- the gas-phase protolysis Nb((CH3)3CN)(N(CH3)2)3 + H2O2 → Nb((CH3)3CN)(N(CH3)2)2(OOH) + HN(CH3)2: ωB97X-D3(BJ) length of the newly formed Nb–O bond in the first product 2.00 Å, Mayer bond order (MBO) of the newly formed Nb–O bond in the first product 0.98, Hirshfeld partial charge on the Nb atom of the first product 0.78 e, length of the newly formed H–N bond in the second product 1.01 Å, Mayer bond index for the H-N bond formed in the second product 0.98